Formula, Case, Theory, Average F–Ga bond length over 2 bonds to the defect F [Å], net integrated spin magnetization [Bohr magnetons]
hexagonal gallium nitride, "(Sn_Ga + F_i) complex, charge 0, Cs symmetry", DFT (r2SCAN), 2.006, 0